{"formula": "zircon-type ZrSiO4", "case": "Cd_{Zr} defect, 1 in every 6 substituted", "xc": "DFT-r2SCAN", "a-axis lattice constant [Å]": 6.651, "unit-cell edge length c [Å]": 6.037, "mean dopant–neighbour distance over the 8 closest atoms [Å]": 2.322, "change in cell volume per atom [%]": 1.638}